Formula, Symmetry, Case, Functional, Result
intermetallic Sc2MgTl, #225, on the lattice of Li2MgTl, PBEsol, average nearest-neighbor distance ⟨dNN⟩ 2.884 angstrom; avg. NN distance at the Sc site (8 neighbors) 2.884 angstrom
HfGe3O8, #139, on the lattice of HfZr3O8, r2SCAN, average nearest-neighbor distance ⟨dNN⟩ 2.191 angstrom; avg. NN distance at the Ge site (8 neighbors) 2.188 angstrom
molybdenum oxide (MoO3), #40, on the lattice of CrO3, PBE+D3(BJ), average nearest-neighbor distance ⟨dNN⟩ 1.733 angstrom; avg. NN distance at the Mo site (4 neighbors) 1.776 angstrom
Bi2Te2Se, -, "2D slab, +0.8% biaxial strain in its plane", PBEsol, average nearest-neighbor distance ⟨dNN⟩ 3.044 angstrom; thickness between the outermost atoms 7.144 angstrom; min. Se–1NN distance 3.078 angstrom; maximum distance from Se to its first-shell neighbors 3.078 angstrom